Computed values

SiO2 (amorphous, Si-CH3 coverage 4.1 nm⁻²), surface C atom (bonded to 2 H, and to N of the adsorbate; 0.9 Å above the adsorbate-free surface's top heavy atom) beside reacted atomic N (turned into CH3N (with CH3 from the slab, on Si)), coverage = 0.69/nm2 / PBEsol ΔSCF on r²SCAN+rVV10 geometries (remark: its lab check passed, but had no case like this; one small patch, and a learned potential made the glass; other products may be lower; about the mean of a spin-split line) / EB(C 1s) (adsorbate-free surface E_vac = 0, calibrated to one experimental line) 290.06 eV
anatase TiO2(001) fluorinated with 4.7 terminal F nm⁻², with 1.6 O nm⁻² each exchanged for 2 F, surface area of 1.28 nm² per cell / r²SCAN+rVV10 (remark: a rebuilt layer, which a real surface needn't reach) / mean net atomic charge (Bader) before modification, surface Ti that gains 1 added F neighbors 2.35 e / mean net atomic charge (Bader) after modification, surface Ti with 1 added F neighbors 2.43 e / ⟨d(Ti–O)⟩ of the intact back bonds before modification for surface Ti bonded to 1 of the added F atoms 1.975 Å / mean bond distance from surface Ti carrying 1 added F to its back-bonded O neighbors, intact bonds, after modification 1.997 Å
bare TiN(100), N atom (bonded to 2 C and Si, and to Ti of the surface) of intact adsorbed SiH3(NMe2), coverage 0.86 per nm² / PBEsol ΔSCF on r²SCAN+rVV10 geometries (remark: not checked against measurements; the hole is probably overscreened in this small cell) / core-level N 1s binding-energy shift (relative to N bonded to 2 C and Si in gaseous SiH3(NMe2), after adding the adsorbate-free surface's work function) -1.76 eV
GaN, layered hexagonal, buckling suppressed by constraint, In dopant on 8.33% of cation sites, εxx = εyy = 0% referred to the wurtzite phase's (0001) plane, one SQS realization, Ga44In4N48 / r²SCAN+rVV10 / mean Bader charge on Ga atoms 1.69 e / mean Bader charge on In atoms 1.66 e / mean Bader charge on N atoms -1.69 e
Rh in Fm-3m, Mn_Rh-O_i pair, 108-site cell, 1.81 Å separation, no common host neighbours, O with 3 Rh neighbours / r²SCAN (remark: not checked against measurements) / binding energy Eb (positive values indicate an attractive interaction) 0.611 eV
Si2N2O (amorphous), reaction Si-O + H2S → Si-SH + H-O of one molecule with one Si-O bond, in the product state for one 1.63 Å bond selected for its low-energy transition state, attacked Si coordinated to 3 O and 1 N, leaving O to 2 Si at 122° to that bond / r²SCAN+rVV10 (remark: a learned potential made the glass; the attacked bond doesn't fully break) / Bader charge on Si at the site of attack 3.09 e / q_Bader(leaving O) -1.52 e / Bader charge of the molecule-derived S -0.64 e / Bader charge q(H) of the transferred atom 0.67 e
MgO, Al–Sc complex (AlMg–ScMg), charge +1, spin 1/2, about C2v symmetry, nucleus: O with 6 Mg at 2.08 to 2.13 Å, 3.62 Å from the atom with the most spin, mean of 4 alike / DD-PBE0 on HSE06 geometries / ¹⁷O isotropic hyperfine coupling constant -4.28 MHz / ¹⁷O anisotropic HFCC A_aniso (A∥ = A_iso + 2A_aniso) -0.42 MHz / quadrupolar coupling constant χ of oxygen-17 -0.30 MHz / Voronoi atomic spin population ρ 0.003 electrons
Mo interstitial in a-WO3, charge +6 e, most stable site in each amorphous cell, cell-averaged / r²SCAN (remark: this method missed its lab check; a learned potential made the glass) / shortest Mo–X distance (X = any atom) 1.71 Å
(2×2)-O/Ru(0001) (0.25 ML, hcp hollow), Zn atom (bonded to 2 C, and to Ru of the surface) of intact adsorbed ZnEt2, coverage = 0.57/nm2 / PBEsol ΔSCF on r²SCAN+rVV10 geometries (remark: not checked against measurements; at best metastable, as a reacted form is lower) / work-function-corrected Zn 2p3/2 core-level shift relative to Zn bonded to 2 C in gaseous ZnEt2 (adsorbate-free surface Φ added) -1.81 eV
near-interface Ge vacancy in HfO2/Ge(001), site coordinated to 4 Ge in the Ge layer, 1.8 Å below its upper (001) interface with HfO2 (interface 1) / HISS (remark: one site in one model; the defect moves or rebonds away from this site; includes a wider rearrangement of the stack; the same calculation in HSE06 missed its lab check) / spacing of the (q/q−1) and (q+1/q) charge transition levels, U_eff = ε(q/q−1) − ε(q+1/q), at q = +3 0.23 eV
lone chromium (Cr) atom on free-standing pristine monolayer h-BN, lattice stretched 2% in both in-plane directions / HSE06+rVV10 on r²SCAN+rVV10 geometries (remark: the same calculation in r2SCAN+rVV10 missed its lab check) / binding strength at the deepest site, measured from the isolated atom (positive if bound) 0.20 eV / saddle-point energy for passing through, measured from the free-atom limit 5.78 eV
In/Gd co-substituted wurtzite AlN with cation-site fractions of 4.17% In and 4.17% Gd, stress-free, single Al44In2Gd2N48 special quasirandom structure, collective polarization reversal through the hexagonal-BN-like intermediate / DFT-LDA (remark: not checked against measurements) / barrier height for polarization switching 212.5 meV per formula unit / E_reversed − E_initial (dopants fixed in place) 2.1 meV per formula unit / Ps along c (ΔP/2) 131.1 μC cm⁻²
bare NiAl(110), ordered monolayer of the carboxylic acid C13H23F3O2 (R-COOH → RCOO* + ½ H2, R = 12,12,12-trifluorododecyl), 2.89 molecules per nm², 1 per cell / BEEF-vdW on rev-vdW-DF2 geometries (remark: not checked against measurements) / monolayer formation energy per molecule from the uncoated substrate and the vapor (negative values favorable) -2.31 eV / work function of the bare surface 4.91 eV
tetragonal GeO2, Si–vacancy complex (SiGe–VGe), charge -3, spin 1/2, about C1 symmetry, nucleus: Ge with 6 O at 1.86 to 1.91 Å, 4.37 Å from the atom with the most spin / DD-PBE0 on HSE06 geometries (remark: the isotropic part lacks core polarization) / ⁷³Ge isotropic HF parameter a 0.72 MHz / uniaxial part (A∥ − A_iso)/2 of the Ge-73 hyperfine tensor -0.03 MHz
ZrHfO4 in P-1, Si-on-Zr substitution (SiZr), atomically ordered alloy / DD-RSH-CAM (remark: this charge state isn't settled) / shortest Si–O bond length, q = +4 1.67 Å / off-center displacement of Si (charge state +4) 0.58 Å
wet-chemical oxidation by aqueous H2SO5 of the Si-Si bond of SiH2-Si on a Si(100)-like edge of a 10-atom Si cage cluster passivated with H, +3 explicit H2O, [preassociated etchant] = 1 M, one-step oxidation / LC-ωPBE-D3(BJ)/SMD//B3LYP-D4 (remark: this method missed its lab check) / ΔGRC relative to isolated reactants (T = 25 °C) 30.4 kJ/mol / free-energy barrier relative to infinitely separated reactants, 2 Si-O bonds form, Si-Si breaks, O-O breaks, 2 H transfers, 25 °C 160.5 kJ/mol / ΔG of the product complex vs. separated reactants (25 °C) -438.4 kJ/mol
*CH2C(C)O → *CHC(C)O + *H on the Al/Ru-terminated RuAl(110) facet / optB88-vdW//rev-vdW-DF2 (remark: not checked against measurements) / reaction energy with each species adsorbed separately 0.51 eV
Sb on a Si site at the Si-terminated NiSi2(111)/Ti-terminated TiN(111) coincidence interface, interfacial solute density of one atom per 0.88 nm², 7:12 surface cells in coincidence at 10.9°, TiN side strained by -2.8% and -2.8% / RPBE (remark: the same calculation in r2SCAN missed its lab check; an idealized interface, with no sites tried inside the TiN; the conductor would break within itself first) / Rice-Wang ΔW_sep per solute, solute retained on the cleaved TiN surface (< 0 embrittling) -2.23 eV
GaSb, Na interstitial (Na_i), at the lowest point of the migration energy curve / HSE (remark: not checked against measurements) / relaxation volume in charge state +1 with the Fermi level at the valence band maximum 17.7 Å^3 / trace of the relaxation volume tensor for q = +1, EF at the CBM 42.2 Å^3
a-Ta2O5 with OH coverage of 4.7 nm⁻², surface O atom (bonded to 2 H and Ta; donating an H bond to Br; 2.0 Å below the adsorbate-free surface's top heavy atom) beside reacted HBr (split into Br (on Ta) and H (on O)), coverage = 0.79/nm2 / r²SCAN+rVV10 (remark: one small patch, and a learned potential made the glass; the surface is metastable, as it has a lower form; other products may be lower) / length of the shortest oxygen–hydrogen bond 0.97 Å / maximum O–H bond length 0.99 Å / bonded O–Ta distance 2.32 Å / r(H···Br) as hydrogen-bond donor 2.31 Å
indium zinc oxide (amorphous, 1 In per 1 Zn), O atom (bonded to 2 In and 2 Zn; 3.32 Å from the defect) at an O vacancy (charge 0; the missing O was bonded to 2 In and 2 Zn; nearest metals Zn at 1.7 Å, In at 1.8 Å, In at 2.1 Å, Zn at 2.3 Å and Zn at 3.0 Å) / r²SCAN (remark: not checked against measurements; a learned potential made the glass; with the core hole its sign may differ) / initial-state oxygen 1s core-electron binding energy minus its mean value in the film without defects -0.15 eV / initial-state O 1s core-level shift (CLS) from the same atom's binding energy in the pristine structure 0.05 eV
freestanding (101)-oriented tetragonal ZrO2 (P42/nmc) thin film with a thickness of 6 cation layers, indexed on a 3.6 × 3.6 × 5.2 Å cell, with 2 H2O taken up on each face, doped with 1 Si for Zr per 45 Å² cell, dopants in the middle layers / PBEsol on r²SCAN+rVV10 geometries (remark: not checked against measurements) / Si substitution energy referenced to α-cristobalite (taken up) and monoclinic ZrO2 (given off) 0.933 eV per Si
Br_S-doped HfS2 (P-3m1) at 5.56% site fraction, 1.7×10²¹ Br/cm³, bulk layered structure, periodically repeated neutral impurities, r2SCAN+rVV10 lattice of the pure host, spin-orbit coupling not included / r²SCAN on r²SCAN+rVV10 geometries (remark: not checked against measurements) / n/ND 1
a single F adatom on Ni(100) / RPBE / nearest Ni neighbor distance in the transition-state geometry of the most favorable hop 2.00 Å / height above the topmost atom of the clean surface at the saddle point of the lowest-barrier hop 1.41 Å / Bader charge at the saddle point of the lowest-barrier hop -0.69 e / Hirshfeld spin moment (absolute value) of the diffusing adatom at the top of the lowest hopping barrier 0.07 μ_B
uncovered (100) face of Si0.5Ge0.5, reconstructed into asymmetric dimers with primitive (2×2) periodicity, surface Si atom (bonded to 2 Si and Ge, and to O of the adsorbate; 0.7 Å below the adsorbate-free surface's top heavy atom) beside intact adsorbed H2O2, coverage = 0.82/nm2 / r²SCAN+rVV10 (remark: one random arrangement of the alloy; at best metastable, as a reacted form is lower) / d_Si-Si 2.36 Å / bonded Si–Ge distance 2.49 Å / r(Si_surf–O_ads) 1.92 Å
aqueous Zr(OH)F2-OZr(OH)3 + HF reaction (Zr–O cleavage, ZrO2 cluster model), 3 additional explicit waters, etchant concentration 1 mol/L, via initial coordination of the entering group to the metal / LC-ωPBE-D3(BJ)/SMD//B3LYP-D4 (remark: this method missed its lab check; the change with temperature is unreliable; the metal has fewer neighbors than in many solids, so may react far more easily than its film; the metal may hold too few waters; ωB97M-V's barriers on metals are below measured ones; forms with a further bridge, which can be much lower, were left out) / log10 of the Eyring rate constant per bond (s⁻¹) at 80 °C and 1 M etchant 4.7
P42/mnm SnO2 with [I_O] = 1.7×10²¹ cm⁻³ (3.12% of O sites), neutral dopants in periodic images, cell of undoped host at r2SCAN, Cs, no SOC / r²SCAN (remark: not checked against measurements; the host is distorted throughout the cell; another form is close in energy, and other methods may prefer it) / doped-to-undoped band velocity ratio at the Fermi surface, corrected for supercell band folding 0.93 / spectral weight of the unfolded band at the Fermi surface 88 % / I band character at EF 3.3 % / replaced-atom character of the undoped band at the Fermi surface 1.5 %
amorphous Ga2O3, O atom (neighbours Ga at 1.87 Å (which has 4 O), Ga at 1.88 Å (4 O), Ga at 1.91 Å (4 O); 2.2 Å from the defect) at an O vacancy holding one H (charge +1; as H on metal; the missing O was bonded to 3 Ga; nearest metals Ga at 2.0 Å, Ga at 2.0 Å, Ga at 2.2 Å, Ga at 3.1 Å and Ga at 3.3 Å) / HSE06 on r²SCAN geometries (remark: such values missed their lab check; a learned potential made the glass) / oxygen-17 quadrupolar coupling C_Q 7.29 MHz / electric field gradient asymmetry parameter 0.23
rearranged form of amorphous Al2O3 with OH, then modified (added HCl: 3.6 per nm²), recoil ejection of AlCl(OH2) from the surface, kick along the outward normal to the group AlCl(OH2) as a whole, which has 3 Al-O bonds to the surface and whose Al lies 1.47 Å below the highest atom, 1.11 nm² cell at 0 K / PBEsol on r²SCAN geometries (remark: not checked against measurements; a learned potential made the glass) / neutral AlCl(OH2) removal energy at frozen geometry 11.52 eV
ferroelectric orthorhombic HfO2, La–Ta complex (LaHf–TaHf), charge -1, spin 1/2, about C1 symmetry, nucleus: Ta with 7 O at 1.94 to 2.26 Å, part of the defect and with the most spin / DD-PBE0 on HSE06 geometries (remark: transition-metal guests' couplings missed their lab check; the electron may be partly the host's own; the orbital term is left out, and may be large; the isotropic part lacks core polarization) / axial component b of the ¹⁸¹Ta hyperfine tensor (A∥ = A_iso + 2b) 75.1 MHz
MgF2 in P4_2/mnm, rutile-type structure, uniaxial tension along [001], other stresses relaxed / GGA-PBEsol (remark: the same calculation in r2SCAN missed its lab check; in r2SCAN an instability sets in before the peak) / ideal tensile strength σ_ideal at the first Cauchy stress maximum 22.3 GPa
amorphous In-Ga-Zn-O (In:Ga:Zn = 4:1:1), 12 Ga atoms, defect-free quenched configuration #5 / r²SCAN (remark: not checked against measurements; a learned potential made the glass) / mean initial-state Ga 1s BE shift of the 7 atoms with 4 O nearest neighbors (vs. the overall Ga mean) -0.04 eV / mean initial-state Ga 1s BE shift of the 5 atoms with 5 O nearest neighbors (vs. the overall Ga mean) 0.06 eV